Calculated properties

Formula	Symmetry	System	Theory	Cell volume per atom [Å3/atom]
Sc3CoIn	P63/mmc	-0.8% uniaxial strain along [1-100]	DFT-PBEsol	20.2